Crystal	Space group	Method	Absorption cross section per unit volume of a small sphere in water from 400 to 700 nm [μm²/μm³]	Absorption cross section per unit volume of a small sphere in water from 700 to 1350 nm [μm²/μm³]
TiW7	Im-3m	r2SCAN	12	4.1